Q: What does r2SCAN+rVV10 give for magnesium dititanate (023) (Cmcm) deposited on tantalum(V) nitride (023) (Cmcm)?
A: The work of interfacial separation is 2.48 J m⁻², the closest atomic contact across the interface is 1.95 Å and the interface dipole potential is -0.704 eV.

Q: What does r2SCAN+rVV10 give for strontium metaantimonate (11-20) (P-31m) deposited on magnesium fluoride (101) (P4_2/mnm)?
A: The work of interfacial separation is 0.979 J m⁻², the closest atomic contact across the interface is 2.02 Å and the interface dipole potential is -0.728 eV.

Task: estimate the r2SCAN+rVV10 result for silver(111) (Fm-3m) deposited on BaAu2P4(111) (Fddd) (remark: this method failed a lab check: work of separation).
Answer: work of interfacial separation 1.47 J m⁻²

Q: What does r2SCAN+rVV10 give for I41/amd Sn(100) on Fm-3m TiC(100)?
A: The work of interfacial separation is 1.61 J m⁻², the closest atomic contact across the interface is 2.32 Å and the V_CPD is -0.574 eV.